DFT results

Within DFT-PBE, a sheet of Hf3ZrSe4Te4 (-1.5% biaxial strain in its plane) (remark: doubtful) is found to have an electron work function of 4.80 eV.

Within hybrid DFT (HSE06), a freestanding sheet of CuO (cupric oxide) (remark: doubtful: this k-mesh is coarse for a metal) is found to have an electron work function of 5.11 eV.

A freestanding sheet of SnZrSe4 (constrained to the ZrTiSe4 lattice) was studied in DFT-PBE, where its electron work function equals 5.62 eV.

Within DFT-PBE, a sheet of ZrSeTe (on the lattice of MoSeTe) (remark: doubtful) is found to have an electron work function of 4.41 eV.

Within PBE+D3, a freestanding sheet of CuTe (copper monotelluride) (+1% equibiaxial in-plane strain) is found to have an electron work function of 4.42 eV.

Within DFT-PBE, a freestanding sheet of WNBr (remark: doubtful) is found to have an electron work function of 5.19 eV.

Within DFT (LDA), a freestanding sheet of MoSeTe (-1.5% equibiaxial in-plane strain) (remark: doubtful) is found to have an electron work function of 4.94 eV.

Within DFT (LDA), a sheet of HfTaSe4 (+1% biaxial strain in its plane) is found to have an electron work function of 5.17 eV.

A freestanding sheet of TiHfSe2Te2 (uniaxial Δa/a_0 = +1.5% at fixed transverse dimensions, with a the shortest lattice vector) was studied in DFT-PBE (remark: doubtful), where its electron work function equals 4.85 eV.

A freestanding sheet of MoPtSeTe3 was studied in hybrid DFT (HSE06) (remark: doubtful: this k-mesh is coarse for a metal), where its electron work function equals 4.39 eV.

Within DFT-PBEsol, a freestanding sheet of MoNbS3Se (+1% equibiaxial in-plane strain) (remark: doubtful) is found to have an electron work function of 5.97 eV.

Within rev-vdW-DF2, a sheet of NbO2 (-1.6% uniaxial strain along a shortest lattice vector) (remark: doubtful: the cells may differ in a second way, such as a distortion that only some of them made, so their differences needn't come from the stated change) is found to have an electron work function of 7.65 eV.